Computed values

r2SCAN+U+rVV10 run on AgMoCl6 (space group #2) finished: NN Mo–Cl separation = 2.28 Å, NN Ag–Cl separation = 2.51 Å